Simulation summary

tetragonal (P42/nmc) ZrO2 with Sr on 6.25% of the cation sites and compensating vacancies on 3.12% of the O sites (clamped to the polar phase's (001) plane at -2% biaxial strain, in its own lowest orientation, one quasi-random Zr30Sr2O62 cell) was studied in DFT-LDA (remark: the same calculation in r2SCAN+rVV10 missed its lab check), where its total energy relative to the ferroelectric orthorhombic (Pca2_1) film equals -39.3 meV per formula unit.